With r²SCAN, we obtain for Pd grain boundary diffusion along the Σ9 (221)[1-10] symmetric tilt boundary in fcc Au (remark: this method missed its lab check) an energy of Pd in the substitutional position above its ground-state configuration there of 0.00 eV, a substitutional palladium–gold vacancy pair energy relative to the most stable palladium state there of 0.38 eV and an energy of the Pd interstitial/interstitialcy relative to the lowest-energy Pd configuration there of 0.75 eV.